[TPSS] triclinic Cd₃ZnS₄ [P1], neutral lithium at an interstitial site (Liᵢ), pure-element reservoirs, 32-atom supercell (remark: doubtful: it includes the strain energy of another functional's geometry): defect formation energy = 0.39 eV
[PBE] trigonal Ge₇Si [P3m1], neutral fluorine at an interstitial site (Fᵢ), supercell size: 32 atoms, chemical potential limit: Si-rich: defect formation energy = -2.00 eV
[LDA] trigonal Mo₂S₂SeTe [P3m1], neutral tellurium vacancy (V(Te)), pure-element reservoirs, 24-atom supercell (remark: doubtful: it includes the strain energy of another functional's geometry): defect formation energy = 2.12 eV
[r²SCAN] trigonal SnGe₂ [P3m1], neutral hydrogen at an interstitial site (Hᵢ), supercell size: 24 atoms, chemical potential limit: Ge-rich: defect formation energy = 1.41 eV